With r2SCAN, we obtain for one additional Cl atom incorporated in an amorphous Ta4N matrix (one supercell, lowest-energy site, Ta at 2.43, 2.46, 2.68, 2.76 and 2.78 Å) (remark: a most stable site has a host atom moved to another place, and a lower one may have been missed; a learned potential made the glass) a vibrational frequency of Cl in the fixed host (lowest of three modes) of 139 cm⁻¹, a vibrational frequency of Cl in the fixed host (middle of three modes) of 195 cm⁻¹ and a vibrational frequency of Cl in the fixed host (highest of three modes) of 361 cm⁻¹.